Crystal & Symmetry & Case & Theory & Remark & Result \\
\hline
ordered Ge0.25Si0.75 & P-4m2 & substitutional nickel impurity at the germanium site (NiGe), alloy with an ordered atomic arrangement & DD-RSH-CAM & - & Ni–Si nearest-neighbour bond length for charge 0 2.37 Å; distance of the Ni atom from the lattice site, charge 0 0.08 Å; Ni–Si nearest-neighbour bond length for charge -1 2.37 Å; distance of the Ni atom from the lattice site, charge -1 0.17 Å; Ni–Si nearest-neighbour bond length for charge -2 2.37 Å; distance of the Ni atom from the lattice site, charge -2 0.13 Å \\
Si(100)-(2×1):H, one H per surface dimer atom & - & reaction Si-H* + AlMe3 → Si-AlMe2* + CH4 (ligand exchange on a hydrogen-ended surface), 1.18 nm² surface cell & r2SCAN+rVV10 & - & change in activation energy on including ZPE, with the adsorbed state as the initial state -0.01 eV; zero-point vibrational contribution to the energy of the activated complex, relative to the separated reactants 0.03 eV; change in the pre-reaction adsorption energy on including ZPE 0.04 eV; change in the reaction energy on including ZPE, for separated reactants going to separated products 0.09 eV \\
ScCl3* dissociation to ScCl2* + Cl* on the Al3Sc(111) surface exposing both Al and Sc & - & - & harmonic transition-state theory on r2SCAN+rVV10//rev-vdW-DF2 & the same calculation in rev-vdW-DF2 missed its lab check on barriers & log10 of the forward rate constant in s⁻¹ at 200 °C 4.9; log10 of the forward rate constant in s⁻¹ at 300 °C 6.2; log10 of the forward rate constant in s⁻¹ at 400 °C 7.2; lg(k_rev/s⁻¹) at 300 °C, site-normalised, unit coverages 11.9; log10 of the fraction of gas-phase collisions with the surface that lead to reaction at 300 °C 0.0 \\
the product complex of the gas-phase ligand exchange Si(CH3)3(N(CH3)2) + Zn(C2H5)2 → Si(CH2CH3)(CH3)2(N(CH3)2) + Zn(C2H5)(CH3) & - & singlet & ωB97M-V//ωB97X-D3(BJ) & not checked against measurements & ΔH(298 K) relative to separated reactants -49.2 kJ/mol \\
W & Im-3m & free-standing 2.92 nm thick (110) film, 13 atomic layers, 300 K, current along [1-1-1] & PBEsol + non-self-consistent spin-orbit coupling on rescaled r2SCAN geometries & not checked against measurements & width-normalised ballistic conductance for a chemical potential shift of -0.2 eV 33.0 G₀/nm; width-normalised ballistic conductance for a chemical potential shift of -0.1 eV 33.6 G₀/nm; width-normalised ballistic conductance for a chemical potential shift of +0.1 eV 37.5 G₀/nm; width-normalised ballistic conductance for a chemical potential shift of +0.2 eV 40.1 G₀/nm \\
Pca21-phase Hf0.5Zr0.5O2 doped with 6.25% Al and 3.12% Si (cation-site basis) and containing 1.56% compensating O vacancies (O-site basis) & - & fully relaxed, one Zr15Hf14Al2SiO63 special quasirandom structure (SQS), single-domain, x_1 along the long axis and x_3 along P, with P referenced to fluorite & LDA & not checked against measurements & piezoelectric constant e33 -1.46 C m⁻²; piezoelectric constant e31 -1.24 C m⁻²; piezoelectric constant e32 -1.60 C m⁻²; piezoelectric constant e15 -0.35 C m⁻²; piezoelectric constant e24 0.92 C m⁻² \\
substrate-free HfO2 film 8 cation layers thick, cut parallel to the (-101) plane of the monoclinic P21/c crystal & - & 1 NH3(ads) per side per cell, cell area 35 Å² & one-shot HSE06 on r2SCAN+rVV10 orbitals and geometries & not checked against measurements & surface energy per unit area (mean of both faces, relative to the crystal and free NH3 at 0 K) 0.95 J/m2; E − E_ref (ref.: bulk monoclinic P21/c with isolated NH3 at 0 K) 256.1 meV per cation; average adsorption energy E_ads per NH3 molecule, referenced to the clean slab (negative if favourable) -1.140 eV \\
Bi(NMe2)3 adsorbed on hydroxylated α-Al2O3(0001), with 15.3 bridging OH per nm² & - & intact molecule, surface coverage 0.73 nm^-2 & r2SCAN+rVV10 & - & Bader net charge on the adsorbed molecule or its fragments 0.09 e; adsorption-induced vacuum level shift 0.15 eV \\
Al5Mo & R-3c & Mo_Al–Al_i defect pair, lowest-energy configuration found & PBEsol + dilute-defect thermodynamics & not checked against measurements & effective defect formation energy E_f,eff from the local Arrhenius slope of concentration at 300 °C, stoichiometric compound 6.17 eV; apparent defect formation energy at 300 °C, 0.2 at.% excess Al 6.92 eV; apparent defect formation energy at 300 °C, 0.2 at.% excess Mo 4.33 eV \\
the gas-phase dissociative ionization e⁻ + SiBr(OMe)3 → Si(OMe)3 + Br⁺ + 2 e⁻ & - & - & ωB97M-V//ωB97X-D3(BJ) & not checked against measurements & 0 K thermochemical threshold energy 16.16 eV \\
(110) SrTiO3/BaTiO3 perovskite SL & - & 2 and 2 cation planes in turn, stress-free, space group Pc, pseudocubic axes a ≤ b & PBEsol on r2SCAN+rVV10 geometries & not checked against measurements & mean Born effective charge Z*aa of Sr 2.60 e; bb component of the Born effective charge tensor averaged over Sr sites 2.60 e; site-averaged BEC of Sr along c 2.55 e; mean Born effective charge Z*aa of Ba 2.76 e; bb component of the Born effective charge tensor averaged over Ba sites 2.76 e; site-averaged BEC of Ba along c 2.79 e \\
GaN & - & substitutional beryllium impurity at the gallium site (BeGa), defect charge -1, conc. 1E20 cm-3, w/o free-carrier scattering, directional avg. & HSE06 (partly with r2SCAN force constants) + T-matrix and Boltzmann transport & the same calculation in r2SCAN missed its lab check on dopants that give free carriers; the defect's scattering is probably a little low & κL (300 K, boundary MFP 20 nm) 17.6 W m⁻¹ K⁻¹; κL (300 K, boundary MFP 100 nm) 41.7 W m⁻¹ K⁻¹; κL (300 K, boundary MFP 1000 nm) 89.3 W m⁻¹ K⁻¹ \\
NiAl & Pm-3m & Pd migration by the vacancy mechanism, on Al's site, paired with a vacancy of Al & PBEsol on r2SCAN geometries & not checked against measurements; an upper bound; activation energies built on it missed their lab check & Em (3D) 2.30 eV; E_saddle,max (solute hops) − E_min (solute–vacancy pair) 1.12 eV \\
Cl⁻ production by DEA to gas-phase TaClBr4 with TaBr4 as the neutral fragment & - & - & r2SCAN-D4//ωB97X-D3(BJ) & not checked against measurements & 0 K thermochemical threshold energy 0.10 eV \\
V_O with NH added, near the amorphous SiO2/amorphous InGaZnO4 interface & - & within non-crystalline InGaZnO4, 1.2 Å from interface no. 2 & r2SCAN & one site in one model; not checked against measurements & Eb (positive if bound) relative to an isolated NH radical at fixed charge +1 3.47 eV; Eb (positive if bound) relative to an isolated NH radical at fixed charge 0 4.87 eV; binding energy with respect to the gas-phase NH radical (positive when bound) for EF at the conduction band edge of amorphous InGaZnO4 4.87 eV \\
gaseous AgCl(C2H4) & - & name: chloro(ethylene)silver & binary-encounter-Bethe (BEB) theory on Hartree-Fock orbitals with an ωB97M-V threshold & not checked against measurements; Hartree-Fock's electronic state may differ from DFT's & ionization rate constant Kiz for Maxwellian electrons at Te = 2 eV 4.9e-16 m³/s; ionization rate constant Kiz for Maxwellian electrons at Te = 3 eV 3.5e-15 m³/s; ionization rate constant Kiz for Maxwellian electrons at Te = 5 eV 2e-14 m³/s; ionization rate constant Kiz for Maxwellian electrons at Te = 10 eV 9.7e-14 m³/s \\
vacancy-compensated Mg-doped Pca2₁ ZrO2, Mg on 3.12% of cation sites and vacancies on 1.56% of O sites & - & Zr31MgO63 SQS supercell, one configuration, matched to the polar phase's (001) plane at +1% biaxial strain, own lowest-energy orientation & r2SCAN+rVV10 & not checked against measurements & relative energy with respect to the ferroelectric Pca2_1 film -5.3 meV per formula unit \\
isolated neutral Cs–Pb diatomic system & - & lowest electronic state found, head-on collision, vs. center-of-mass energy & scalar-relativistic PBE0 & not checked against measurements; lacks spin-orbit coupling, which matters here & distance of closest approach at 1 eV 2.552 Å; distance of closest approach at 3 eV 2.319 Å; distance of closest approach at 10 eV 2.002 Å; distance of closest approach at 30 eV 1.685 Å; distance of closest approach at 100 eV 1.342 Å \\
O interstitial at the asymmetric Σ75 (3 -4 0)/(2 -11 10) GB (θ = 52.2°) in CsCl-structured RuAl & - & site at rank 3 of 127 in descending stability according to a machine-learned interatomic potential, solute atoms per area 0.75 nm⁻² & PBEsol & not checked against measurements & E_seg (vs. most stable site in bulk RuAl, negative = bound) -1.77 eV \\
clean Ge(001)-(2×1) surface & - & reaction GaCl3(g) → GaCl2* + Cl* (dissociative adsorption; the two halves go to opposite ends of two neighbouring dimers) at whichever two nearby dimer atoms give the lowest path (bare Ge and bare Ge), 2.56 nm² surface cell & r2SCAN+rVV10 & not checked against measurements & ΔE_ads before reaction (negative if bound) -2.26 eV; energy of reaction from isolated reactants to product, at the best site identified -1.81 eV \\
gaseous [Ge(NMe2)2]2 & - & - & PBE0-D3(BJ) & - & total dipole moment 0.73 D; HOMO energy level -5.59 eV; theoretical HOMO-LUMO energy gap 5.26 eV; ZPVE 868.2 kJ/mol; standard absolute molar entropy, 298 K 612 J/(mol K); harmonic frequency of the strongest IR band 2966 cm-1 \\
L21 Au2ZrIn & - & r2SCAN-optimized geometry & HSE06 & - & ballistic conductance per unit area across the (001) plane 0.490 ×10¹⁵ S/m²; ballistic conductance per unit area across the (110) plane 0.507 ×10¹⁵ S/m²; ballistic conductance per unit area across the (111) plane 0.544 ×10¹⁵ S/m² \\
gas-phase dissociative electron attachment e⁻ + 2-C4F8 → CF3CFCF + CF3⁻ & - & parent molecule: (E)-octafluoro-2-butene & r2SCAN-D4//ωB97X-D3(BJ) & not checked against measurements & 0 K thermochemical threshold energy 2.58 eV \\
amorphous In-Zn mixed oxide with a molar In-to-Zn ratio of 1:3 & - & O atom (neighbours Zn at 1.93 Å (which has 4 O), Zn at 1.98 Å (4 O), Zn at 2.00 Å (5 O), Zn at 2.18 Å (5 O)), non-defective cell, melt-quench realization 2, spectrum broadened by 1 eV, photon energies calibrated using the experimental ZnO peak & r2SCAN with half a core hole & such values missed their lab check; a learned potential made the glass & photon energy at which the O K-edge absorption cross section first reaches 0.25 Mb 531.65 eV; center of mass of the O K-edge XAS spectrum between 528 and 548 eV 538.60 eV; O K-edge XAS peak position (1st of 2 peaks) 534.8 eV; O K-edge photoabsorption peak location (no. 2 of 2) 537.2 eV \\
rutile TiO2 with 1 Ge for Ti in 8 formula units & - & (001) film at +2% biaxial strain, space group P-1 & r2SCAN+rVV10 & not checked against measurements & average distance from Ti to its bonded neighbors 1.956 Å; minimum Ti bond distance d_min 1.862 Å; effective CN of Ti atoms 5.8; maximum atomic displacement of Ti relative to its ideal position 0.14 Å; average distance from Ge to its bonded neighbors 1.913 Å; minimum Ge bond distance d_min 1.882 Å \\
amorphous SiO2 with 4.1 OH per nm², carrying the product of O-H* + RuCp2 → O-Ru(C5H5)* + CpH & - & reaction Ru(C5H5)* + H2 → RuH(C5H5)* + H* (with that H on an atom that held the fragment), 1.45 nm² cell & rev-vdW-DF2//r2SCAN+rVV10 & not checked against measurements; one patch of a glass that a learned potential made; the precursor's own reaction is doubtful; the slab has a lower form & reaction barrier from the adsorbed state 0.89 eV; transition-state energy referenced to the reactants at infinite separation 0.57 eV; reaction energy from the separated reactants to the adsorbed products 0.48 eV \\
low-density a-InGaZnO4 (ρ = 5.24 g/cm³) & - & Ga atom (bonded to 4 O; 3.35 Å from the defect) at an O vacancy holding two H (charge 0; as two H on metals; the missing O was bonded to 2 In and 2 Zn; nearest metals Zn at 2.1 Å, In at 2.2 Å, Zn at 2.6 Å, In at 3.2 Å and Ga at 3.4 Å) & LAK on r2SCAN geometries & such values missed their lab check; a learned potential made the glass; includes a lasting rearrangement of the glass & NQCC C_Q for Ga-71 -14.8 MHz \\
gas-phase ion-pair formation e⁻ + CoCl2(NCMe) → CoCl(NCMe)⁺ + Cl⁻ + e⁻ & - & NCMe: acetonitrile & PBE0-D3(BJ)//ωB97X-D3(BJ) & not checked against measurements & 0 K thermochemical threshold energy 7.02 eV \\
anatase TiO2 & I41/amd & substitutional aluminum impurity at the titanium site (AlTi), q = -1 & r2SCAN & - & average Bader charge of 6 O atoms 1.9 Å from the defect center -1.26 e; average Bader charge of 4 Ti atoms 3.0 Å from the defect center 2.32 e; average Bader charge of 4 Ti atoms 3.7 Å from the defect center 2.32 e; Bader atomic charge at a single O site (distance to defect centre: 3.9 Å) -1.17 e \\
unimolecular gas-phase decomposition of GaCl(AsH3) to GaCl + AsH3 & - & - & ωB97M-V//ωB97X-D3(BJ) & not checked against measurements & bond dissociation energy D_0 0.09 eV \\
gas-phase dissociative ionization e⁻ + SeH(SMe) → Se(SMe)⁺ + H + 2 e⁻ & - & - & B2GP-PLYP-D3(BJ)//ωB97X-D3(BJ) & not checked against measurements & 0 K thermochemical threshold energy 11.11 eV \\
H2 on the 0.5 ML threefold-O (2×1) precovered Mo(110) surface & - & intact molecule, surface coverage 0.89 nm^-2 & RPBE & - & shortest H-Mo bond length between adsorbate and surface 1.98 Å \\